First-principles data

- MgCoNi6H2 (space group Fm-3m, No. 225): r²SCAN mass per unit volume 7.80 g cm⁻³, decomposition energy ΔEd (compound minus competing phases) 81 meV atom⁻¹, atomisation energy per atom 3.93 eV per atom, total DOS at the Fermi energy 0.71 per eV per atom